| formula | case | theory | remark | log10(k_f/s⁻¹) at 200 °C | log10(k_f/s⁻¹) at 300 °C | log10(k_f/s⁻¹) at 400 °C | log10(reaction probability per collision from the gas) at 300 °C, site blocking by the layer ignored |
|---|---|---|---|---|---|---|---|
| reaction AlH3(N(CH3)3)* → AlH3* + N(CH3)3* on Al-terminated θ-CuAl2(001) precovered with 1.1 dmap per nm² | 1.83 nm² cell, dmap: 1-dimethylamino-2-propoxide | harmonic transition-state theory on rev-vdW-DF2 | this method missed its lab check on clean surfaces' barriers; the surface itself rearranges; no saddle was found on the path; may be too fast, as any rise to the separated fragments isn't counted | 8.7 | 9.8 | 10.6 | 0.0 |